DFT results

Task: estimate the DFT (r2SCAN) result for a Zn atom (bonded to 4 O; 3.80 Å from the defect) at interstitial H (charge +1; as a hydroxyl; nearest metals Ga at 2.4 Å, In at 2.6 Å, In at 2.8 Å, Zn at 2.9 Å and Ga at 3.1 Å) in amorphous InGaZnO4 cooled from the melt at 270 K/ps (remark: such values missed their lab check; a learned potential made the glass).
Answer: electric quadrupole interaction constant C_Q(⁶⁷Zn) 25.1 MHz and electric field gradient asymmetry parameter 0.63

Task: estimate the hybrid DFT (HSE06) result for PdHg (P213, No. 198) (at the r2SCAN equilibrium geometry).
Answer: ballistic conductance per unit area across the (001) plane 0.573 ×10¹⁵ S/m², ballistic conductance per unit area across the (110) plane 0.572 ×10¹⁵ S/m² and ballistic conductance per unit area across the (111) plane 0.574 ×10¹⁵ S/m²

Task: estimate the LAK on r2SCAN geometries result for an O atom (neighbours Ga at 1.86 Å (which has 4 O), In at 2.13 Å (4 O), In at 2.24 Å (6 O); 2.14 Å from the defect) at an O vacancy holding one H (charge 0; as H on metal; the missing O was bonded to 1 In, 1 Ga and 2 Zn; nearest metals Ga at 1.6 Å, Zn at 1.9 Å, In at 2.6 Å, Zn at 2.6 Å and Zn at 3.6 Å) in In-Ga-Zn oxide (amorphous, 1:3:2 metal atomic ratio) (remark: a learned potential made the glass; it may ionize in a larger cell; this form is never the stable one in HSE06).
Answer: site-projected s spin magnetisation (PAW sphere) 0.007 electrons and p-projected spin density integrated over the atomic PAW sphere 0.089 electrons

Task: estimate the ωB97M-V//ωB97X-D3(BJ) result for gaseous CrCp2 (name: bis(cyclopentadienyl)chromium) (remark: the singlet is spin-contaminated, so the true gap is probably about twice this).
Answer: relative electronic energy of the singlet (triplet = 0) 0.36 eV

Q: What does scalar-relativistic LDA give for a free pair of neutral vanadium and germanium atoms (zero of energy at infinitely separated atoms, lowest electronic state obtained) (remark: not checked against measurements)?
A: The interatomic potential energy U(r) at r = 2 Å is -2.342 eV and the interatomic potential energy U(r) at r = 2.2 Å is -2.915 eV.

Q: What does harmonic transition-state theory on RPBE//rev-vdW-DF2 give for the reaction TiCpCl* → TiCl* + (Cp)* on Si-terminated C49-TiSi2(021) (axes a < c < b) (remark: the barrier may be far too high, as the path may not begin at the reactant's lowest pose; DFT didn't follow the whole path)?
A: The log10 of the reverse rate coefficient in s⁻¹ per surface site at 300 °C, for unit coverages of the reacting species is 10.7.

Task: estimate the r2SCAN+rVV10 result for butylphosphonic acid adsorbed on amorphous MoO3 surface bearing 4.1 OH groups per square nanometer, a model of the native oxide on Mo metal (in-plane cell area 1.46 nm²) (remark: one patch of a glass that a learned potential made).
Answer: change in the surface-normal dipole moment per cell on adsorption, positive if its positive end is on the vacuum side 0.32 e Å, ZPE correction to E_ads 0.06 eV and adsorption entropy ΔS_ads at 250 °C and 1 bar, harmonic approximation -231 J/(mol K)

Q: What does RPBE//rev-vdW-DF2 give for the CH3N(C)CH* fragmentation step giving CH3NC* + CH* on an W(110) slab?
A: The activation energy from the adsorbed reactant is 0.52 eV.

Task: estimate the HSE06-D3(BJ)//r2SCAN+rVV10 result for the reaction Si2H6(g) → Si2H5* + H* (dissociative adsorption) at the two atoms of one dimer (bare Si and bare Si) on clean Ge(001)-2×1 whose outermost atomic layer is Si (in-plane supercell area 2.56 nm²) (remark: r2SCAN+rVV10 missed its lab check on barriers).
Answer: E_a from the adsorbed state 0.23 eV, transition-state energy relative to the separated reactants -0.57 eV, E_a,rev 2.07 eV and overall barrier height, largest energy difference between any state and a later, higher one 0.23 eV

Q: What does scalar-relativistic PBE0 give for a free pair of neutral rubidium and ruthenium atoms (head-on approach along the lowest potential curve found, at the stated c.m. energy) (remark: not checked against measurements)?
A: The turning-point distance for a collision energy of 1 eV is 2.057 Å, the turning-point distance for a collision energy of 3 eV is 1.858 Å, the turning-point distance for a collision energy of 10 eV is 1.636 Å, the turning-point distance for a collision energy of 30 eV is 1.409 Å, the turning-point distance for a collision energy of 100 eV is 1.139 Å and the turning-point distance for a collision energy of 300 eV is 0.905 Å.

Q: What does transition-state theory on optB88-vdW//r2SCAN+rVV10 give for the reaction Mo(CO)6 → Mo(CO)5* + CO at a full inhibitor layer of butyl(dimethylamino)dimethylsilane (bound by SiMe2(nBu)(NMe2) + H* → SiC6H15* + C2H7N; 2.7 per nm²) on a-Al2O3 slab with 7.2 surface OH per nm² (in-plane cell area 1.11 nm², pressure of the gas 10 Pa) (remark: not checked against measurements; from a constrained structure, not a true saddle; one patch of a glass that a learned potential made; the final products' energy is unknown; the slab has a lower form; with estimated vibrations)?
A: The log10 of the net rate per site in s⁻¹ at 150 °C, for this reaction in the absence of competing ones is -63.1, the log10 of the net rate per site in s⁻¹ at 250 °C, for this reaction in the absence of competing ones is -51.1 and the log10 of the net rate per site in s⁻¹ at 350 °C, for this reaction in the absence of competing ones is -42.9.

Q: What does r2SCAN with half a core hole give for the mean spectrum of 8 random O atoms in amorphous In-Ga-Zn oxide (In:Ga:Zn = 1:3:6) (defect-free, quenched sample 2, 1 eV broadening, energy scale calibrated to ZnO's measured peak) (remark: such values missed their lab check; a learned potential made the glass)?
A: The O K-edge onset energy (σ = 0.25 Mb) is 532.40 eV, the normalized first moment of the O K-edge XAS spectrum over 528–548 eV is 538.93 eV and the oxygen K-shell absorption peak energy E_p (only peak) is 536.0 eV.

Q: What does ωB97X-D3(BJ) give for gaseous Ir(cyclo[CH2CH2CHCHCH2CHCHCH])(EtCp)?
A: The total dipole moment is 1.41 D.

Task: estimate the B2GP-PLYP-D3(BJ)//ωB97X-D3(BJ) result for the gas-phase ion-pair formation e⁻ + CuCp(N2) → Cu(N2)⁺ + Cp⁻ + e⁻ (remark: not checked against measurements).
Answer: thermodynamic threshold (T = 0 K) 8.49 eV

Task: estimate the r2SCAN+rVV10 result for the reaction Zr(HCOO)2* + 2 F* → Zr vacancy + ZrF2(HCOO)2(g) at a top Zr atom (originally bonded to 6 F) on β-ZrF4 (100) facet (1.54 nm² slab cell) (remark: not checked against measurements).
Answer: desorption energy (E_des) of the etch product 4.43 eV

Task: estimate the r2SCAN+rVV10 on rescaled PBEsol geometries result for (0001) cleavage through a layer of substitutional Mg on Co sites in Co (P63/mmc, No. 194) (4.78 Mg atoms/nm² (1 per 4 primitive surface cells), charge-neutral supercell, cleaved between atomic layers 1.98 Å apart) (remark: not checked against measurements).
Answer: change in unrelaxed cleavage energy per Mg atom with respect to the pristine crystal -0.73 eV, maximum traction under rigid separation (estimated at the PBEsol peak-traction opening) 32.6 GPa and relative change in cohesive strength vs. the pure crystal (estimated at the separation where the PBEsol traction peaks) -11.5 %

Task: estimate the optB86b-vdW on r2SCAN geometries result for dissolved Ru in ZrC (Fm-3m) (rich limits set by the pure elements or spontaneous vacancies, ignoring other compounds) (remark: not checked against measurements).
Answer: equilibrium E_a for interstitial diffusion from the ground-state site, Zr-rich 4.98 eV and equilibrium E_a for interstitial diffusion from the ground-state site, C-rich 6.16 eV

Task: estimate the r2SCAN ΔSCF on r2SCAN+rVV10 geometries result for a Si atom (bonded to 3 C and Cl) of intact adsorbed SiMe3Cl on (2×2)-O/Ru(0001) (0.25 ML, hcp hollow) (coverage 0.99 × 10¹⁴ cm⁻²) (remark: its lab check passed, but had no case like this; at best metastable, as a reacted form is lower).
Answer: Si 2p3/2 core-level binding energy relative to E_F (calibrated against one experimental peak) 101.22 eV

Q: What does r2SCAN+rVV10 give for SiH3(NiPr2) on amorphous SiO2 with 4.1 Si-CH3 groups/nm² (0.69 intact molecules per nm²) (remark: one small patch, and a learned potential made the glass)?
A: The closest nonbonded contact between adsorbate H and surface O is 2.48 Å and the largest change in silicon-hydrogen bond length on adsorption is -0.012 Å.

Q: What does r2SCAN ΔSCF give for a copper-site vacancy (VCu) in Cu2O (Pn-3m, No. 224) (charge -1, atom: O with 3 Cu at 1.81 to 1.82 Å, 1.6 Å from the defect) (remark: such values missed their lab check)?
A: The O 1s binding energy shift with respect to the pristine bulk is -1.81 eV, the initial-state contribution to the O 1s core-level shift relative to the perfect crystal is -1.61 eV and the final-state relaxation contribution to the O 1s BE shift from the perfect-lattice value is -0.20 eV.

Q: What does ωB97M-V//ωB97X-D3(BJ) give for gaseous MoCpCl(CO)⁻ (anion of: carbonylchloro(cyclopentadienyl)molybdenum)?
A: The ground-state multiplicity is 2.

Task: estimate the r2SCAN+rVV10 result for Ce-doped tetragonal HfO2 (P42/nmc) with 3.12% of the cation sites substituted (unstressed, disorder represented by a single Hf31CeO64 quasirandom cell) (remark: not checked against measurements).
Answer: mean high-frequency relative permittivity 4.84

Task: estimate the PBEsol ΔSCF on HSE06 geometries result for a Si atom (bonded to 3 O at 1.61 to 1.64 Å and 1 Si at 2.42 Å; 1.4 Å from the defect's centre; 4.1 Å into the amorphous SiO2 from the interface) at an O vacancy (charge 0; 3.3 Å into the amorphous SiO2 from the interface) in a stack of orthorhombic-phase (100) Hf0.5Zr0.5O2 on top of a-SiO2 (remark: atoms' shifts narrowly missed their lab check; one small model of the interface; the alloy is an ordered stand-in; the frozen core made Si's shifts 12% too large in test molecules).
Answer: Si 2p chemical shift from the average binding energy in the bulk-like region of the amorphous SiO2 in the absence of the defect -0.80 eV, Si 2p ΔBE (initial-state part, ref. mean BE inside a-SiO2 without the defect) -0.27 eV and core-hole relaxation contribution to the Si 2p chemical shift vs. the defect-free a-SiO2 interior average -0.53 eV

Q: What does PBEsol on r2SCAN geometries give for vacancy-mediated ruthenium diffusion in ZrB2 (P6/mmm, No. 191) (on the Zr sublattice, in a pair with one Zr vacancy) (remark: not checked against measurements; an upper bound; activation energies built on it missed their lab check)?
A: The migration energy in the (001) plane is 5.31 eV, the upper bound on the barrier to 3D long-range migration, E_m is 7.98 eV and the E_saddle,max (solute hops) − E_min (solute–vacancy pair) is 4.27 eV.